Computed values

LiScCr2Si2 in P4mm
functional: r²SCAN
bulk elastic modulus: 74 GPa

tetragonal Mo2TcB2 in P4/mbm, tetragonal
functional: r²SCAN
formation energy: -0.39 eV atom⁻¹

tetragonal HgSnAs2 in I-42d, tetragonal, (100) slab
functional: r2SCAN+rVV10
surface energy γ: 0.70 J m⁻²

tetragonal Ti3InBi in P4/nmm, tetragonal
functional: r2SCAN+rVV10
D_calc: 7.51 g/cm^3
E_coh: 4.20 eV atom⁻¹
electronic DOS g(EF): 0.635 per eV per atom